Calculated properties

| crystal | system | theory | remark | thermochemical threshold energy at 0 K [eV] |
|---|---|---|---|---|
| the gas-phase ion-pair formation e⁻ + GeCl(NMe2) → GeCl⁻ + NMe2⁺ (rearranged) + e⁻ | - | ωB97M-V//ωB97X-D3(BJ) | not checked against measurements | 7.81 |
| gas-phase dissociative ionization e⁻ + LaCl2(OtBu) → LaCl(OtBu) + Cl⁺ + 2 e⁻ | - | r2SCAN-D4//ωB97X-D3(BJ) | not checked against measurements | 18.27 |
| gas-phase dissociative electron attachment e⁻ + SnMe3(NiPr2) → SnMe3 + NiPr2⁻ | - | PBE0-D3(BJ)//ωB97X-D3(BJ) | not checked against measurements | 1.88 |
| gas-phase dissociative ionization e⁻ + VH(vinyl)3 → V(vinyl)3 + H⁺ + 2 e⁻ | - | r2SCAN-D4//ωB97X-D3(BJ) | not checked against measurements | 15.71 |
| the gas-phase dissociative electron attachment e⁻ + 1,2,4,5-C6H2F4 → C6HF4 (SMILES Fc1[c]c(F)c(F)cc1F) + H⁻ | parent molecule: 1,2,4,5-tetrafluorobenzene | CCSD(T)//ωB97X-D3(BJ) | not checked against measurements | 4.33 |
| the gas-phase dissociative ionization e⁻ + BH(NMe2) → BH + NMe2⁺ (rearranged) + 2 e⁻ | - | r2SCAN-D4//ωB97X-D3(BJ) | not checked against measurements | 10.94 |
| the gas-phase dissociative ionization e⁻ + Ga(NMe2) → Ga + NMe2⁺ (rearranged) + 2 e⁻ | - | ωB97M-V//ωB97X-D3(BJ) | not checked against measurements | 8.82 |
| gas-phase dissociative ionization e⁻ + Hf(OMe)4(py) → Hf(OMe)3(py) + OCH3⁺ (rearranged) + 2 e⁻ | py: pyridine | ωB97M-V//ωB97X-D3(BJ) | not checked against measurements | 11.52 |
| gas-phase dissociative ionization e⁻ + HfCp(OMe) → Hf(OMe)⁺ + Cp + 2 e⁻ | - | CCSD(T)//ωB97X-D3(BJ) | not checked against measurements; spin-contaminated | 10.43 |
| O⁺ + MoOCl2(thf) + 2 e⁻ channel of gas-phase electron-impact ionization of MoO2Cl2(thf) | thf: tetrahydrofuran | PBE0-D3(BJ)//ωB97X-D3(BJ) | not checked against measurements; a ground state's spin is unsure | 19.21 |
| gas-phase dissociative ionization e⁻ + TePh2 → TePh + Ph⁺ + 2 e⁻ | - | ωB97M-V//ωB97X-D3(BJ) | not checked against measurements | 10.73 |
| gas-phase dissociative electron attachment e⁻ + BCl2(OSiMe3) → BCl(OSiMe3) + Cl⁻ | - | CCSD(T)//ωB97X-D3(BJ) | not checked against measurements | 1.61 |
| gas-phase dissociative ionization e⁻ + CoCp(NCMe) → CoCp⁺ + MeCN + 2 e⁻ | NCMe: acetonitrile | ωB97M-V//ωB97X-D3(BJ) | not checked against measurements; a ground state's spin is unsure | 8.10 |
| the gas-phase dissociative ionization e⁻ + Cr(CO)4(PF3) → Cr(CO)4⁺ + PF3 + 2 e⁻ | - | ωB97M-V//ωB97X-D3(BJ) | not checked against measurements; far from the other functionals; a ground state's spin is unsure | 7.75 |
| gas-phase dissociative electron attachment e⁻ + GeCl3(OEt) → GeCl3 + OEt⁻ | - | CCSD(T)//ωB97X-D3(BJ) | not checked against measurements | 2.19 |
| gas-phase dissociative electron attachment e⁻ + Nb(iPr)Cl4 → Nb(iPr)Cl3⁻ + Cl | - | r2SCAN-D4//ωB97X-D3(BJ) | not checked against measurements | 1.43 |
| gas-phase ion-pair formation e⁻ + MnCp(CO)(OH2) → Mn(CO)(OH2)⁺ + Cp⁻ + e⁻ | - | ωB97M-V//ωB97X-D3(BJ) | not checked against measurements; a ground state's spin is unsure | 7.09 |
| gas-phase dissociative ionization e⁻ + TeCl(NEt2) → TeCl⁺ + NEt2 + 2 e⁻ | - | PBE0-D3(BJ)//ωB97X-D3(BJ) | not checked against measurements | 10.73 |
| gas-phase dissociative electron attachment e⁻ + Hf(OMe)4(thf) → Hf(OMe)3(thf)⁻ (as loosely held pieces) + OCH3 | thf: tetrahydrofuran | r2SCAN-D4//ωB97X-D3(BJ) | not checked against measurements | 4.87 |
| gas-phase dissociative electron attachment e⁻ + PdCl2(cod) → PdCl(cod)⁻ (rearranged) + Cl | cod: 1,5-cyclooctadiene | PBE0-D3(BJ)//ωB97X-D3(BJ) | not checked against measurements | 1.09 |
| gas-phase dissociative electron attachment e⁻ + Nb(O)HEt2 → Nb(O)HEt⁻ (rearranged) + C2H5 | - | r2SCAN-D4//ωB97X-D3(BJ) | not checked against measurements | 1.72 |
| gas-phase dissociative electron attachment e⁻ + BCpMe2 → BMe2 + Cp⁻ | - | B2GP-PLYP-D3(BJ)//ωB97X-D3(BJ) | not checked against measurements | 1.81 |
| gas-phase dissociative ionization e⁻ + AsCl2(SMe) → AsCl2 + SMe⁺ (rearranged) + 2 e⁻ | - | r2SCAN-D4//ωB97X-D3(BJ) | not checked against measurements | 10.40 |
| gas-phase dissociative electron attachment e⁻ + Pt(CO)2(NCMe) → Pt(CO)2⁻ + MeCN | NCMe: acetonitrile | B2GP-PLYP-D3(BJ)//ωB97X-D3(BJ) | not checked against measurements | -0.43 |
| gas-phase dissociative ionization e⁻ + LaH(OiPr)2 → LaH(OiPr)⁺ + OiPr + 2 e⁻ | - | PBE0-D3(BJ)//ωB97X-D3(BJ) | not checked against measurements | 9.74 |
| gas-phase dissociative electron attachment e⁻ + AsH2(hmds) → AsH(hmds) + H⁻ | hmds: bis(trimethylsilyl)amido | B2GP-PLYP-D3(BJ)//ωB97X-D3(BJ) | not checked against measurements | 2.25 |
| gas-phase dissociative electron attachment e⁻ + Mo(C2Me2)(CO)5 → Mo(CO)5⁻ + MeC≡CMe | C2Me2: 2-butyne | ωB97M-V//ωB97X-D3(BJ) | not checked against measurements | -0.68 |
| gas-phase ion-pair formation e⁻ + WO(NMe2) → WO⁻ + NMe2⁺ (rearranged) + e⁻ | - | ωB97M-V//ωB97X-D3(BJ) | not checked against measurements | 8.19 |
| gas-phase ion-pair formation e⁻ + ZrF3(NMe2) → ZrF3⁻ + NMe2⁺ (rearranged) + e⁻ | - | B2GP-PLYP-D3(BJ)//ωB97X-D3(BJ) | not checked against measurements | 8.68 |
| the gas-phase dissociative ionization e⁻ + NiCl2(tmeda) → NiCl(tmeda)⁺ + Cl + 2 e⁻ | tmeda: tetramethylethylenediamine | r2SCAN-D4//ωB97X-D3(BJ) | not checked against measurements | 9.67 |
| gas-phase Cr(CO)4(NH3)⁺ production via e⁻ + Cr(CO)5(NH3) → Cr(CO)4(NH3)⁺ + CO + 2e⁻ | - | r2SCAN-D4//ωB97X-D3(BJ) | not checked against measurements; the double hybrid and the other functionals disagree; a ground state's spin is unsure | 9.13 |
| gas-phase dissociative electron attachment e⁻ + HiPr-fmd → CH3CHNHCHNCH(CH3)2⁻ + CH3 | parent molecule: N,N'-diisopropylformamidine | CCSD(T)//ωB97X-D3(BJ) | not checked against measurements | 3.25 |